First-principles data

[r2SCAN meta-GGA] tetragonal MgTiIn₂ [P4/mmm]: reflectivity for light of wavelength 450 nm = 54 %, reflectivity for light of wavelength 550 nm = 55 %, reflectivity for light of wavelength 633 nm = 51 %, reflectivity for light of wavelength 650 nm = 52 %